trigonal PbMgSeTe (space group P3m1, No. 156), under 3 GPa pressure; HSE06; computed energy band gap: 1.23 eV